Simulation summary

According to ωB97M-V//r²SCAN+rVV10, the reaction [C4H9S]* + HfCp(OMe)3 → OMe* + [C4H9S]Hf(C5H5)(OMe)2 (HfCp(OMe)3 = (cyclopentadienyl)trimethoxohafnium) at a full inhibitor layer of butanethiol (bound by BuSH + OH* → C4H9S* + H2O; 3.3 per nm²) on amorphous HfO2 with 6.7 OH per nm² (1.19 nm² cell) (remark: not checked against measurements; one patch of a glass that a learned potential made) has an E(separated products) − E(separated reactants) of 0.07 eV.

At the transition-state theory on r²SCAN+rVV10 level, the reaction C8H18O3P* + H2 → OctPO3H2 + H* at a full inhibitor layer of octylphosphonic acid (bound by OctPO3H2 + OH* → PC8H18O3* + H2O; 4.1 per nm²) on a-SiO2 slab with 4.1 surface OH per nm² (at a gas pressure of 10 Pa, in a 1.45 nm² simulation cell) (remark: this method missed its lab check on layers' densities and losses; one patch of a glass that a learned potential made; the reference surface relaxed to a lower form; the slab has a lower form) shows an activation energy of the reaction from the adsorbed state, from the local Arrhenius slope at 250 °C of 1.63 eV, a log10 of the frequency factor for reaction of the adsorbed molecule in s⁻¹ at 250 °C of 11.4, a log k (base 10, k in s⁻¹) for the surface reaction from the adsorbed state at 250 °C of -4.3, a log10 of the back-reaction rate constant in s⁻¹ at 250 °C of 7.1, an Arrhenius activation energy of the gaseous product's desorption step, 250 °C of 1.30 eV and a log10 of the frequency factor for desorption of the gaseous product in s⁻¹ at 250 °C of 21.5.

According to transition-state theory on optB88-vdW//r²SCAN+rVV10, the reaction [C2H5S2]* + Ru(tmm)(CO)3 → [C2H5S2]Ru(tmm)(CO)2* + CO (Ru(tmm)(CO)3 = tricarbonyl(trimethylenemethane)ruthenium) at a full inhibitor layer of 1,2-ethanedithiol (bound by ethanedithiol → C2H5S2* + ½ H2; 3.4 per nm²), less one molecule per cell, on pristine TiN(100) (at a gas pressure of 10 Pa, in a 1.78 nm² simulation cell) (remark: not checked against measurements; a higher saddle may lie on the way; an unconfirmed saddle; the reference layer relaxed to a lower form; with estimated vibrations) has an activation energy of the reaction from the adsorbed state, from the local Arrhenius slope at 250 °C of 1.69 eV, a log k (base 10, k in s⁻¹) for the surface reaction from the adsorbed state at 250 °C of -3.2 and a lg of the reactive collision probability at the surface at 250 °C of -12.8.

According to r²SCAN+rVV10, the reaction Ru(acac)3 → C15H20O6Ru* + H* (by C-H scission; Ru(acac)3 = tris(acetylacetonato)ruthenium) at a full inhibitor layer of aniline (bound by aniline → C6H6N* + ½ H2; 1.9 per nm²) on bare Ru(0001) slab (cell footprint 1.57 nm²) (remark: not checked against measurements) has an energy change of reaction from isolated reactants to adsorbed products of -1.56 eV.

At the r²SCAN+rVV10 level, bis(acetylacetonato)dioxomolybdenum adsorbed on a full inhibitor layer of aniline (bound by aniline → C6H6N* + ½ H2; 2.7 per nm²), less one molecule per cell, on bare W(110) (1.48 nm² cell) (remark: not checked against measurements) shows a non-dissociative adsorption energy (negative if bound) of -4.92 eV.

According to r²SCAN+rVV10, the reaction HfCp(OMe)3 → Hf(OMe)3* + C5H5* (HfCp(OMe)3 = (cyclopentadienyl)trimethoxohafnium) at a full inhibitor layer of aniline (bound by aniline → C6H6N* + ½ H2; 5.4 per nm²), less one molecule per cell, on bare Cu(111) slab (cell footprint 1.48 nm²) (remark: not checked against measurements) has an energy change of reaction from isolated reactants to adsorbed products of 0.58 eV.